At the r²SCAN+rVV10 level, an orthorhombic (Pca2_1) Hf0.5Zr0.5O2(001) ferroelectric capacitor with Mo(110) electrodes at zero bias (8 cation planes thick, ordered alloy, bcc Mo strained to fit the film, abrupt single-domain model, polarization counted from cubic fluorite, with La in place of all the outermost cations and 1/2 O removed for each outermost cation at its top interface, polarized toward the top interface, at the interface that the polarization points away from) (remark: not checked against measurements) shows an areal density of contacts from the film's O to the electrode's Mo of 18.9 per nm², a shortest length of contacts from the film's O to the electrode's Mo of 2.07 Å, a mean length of contacts from the film's O to the electrode's Mo of 2.19 Å, an areal density of contacts from the film's Hf to the electrode's Mo of 12.6 per nm², a shortest length of contacts from the film's Hf to the electrode's Mo of 2.94 Å and a mean length of contacts from the film's Hf to the electrode's Mo of 3.41 Å.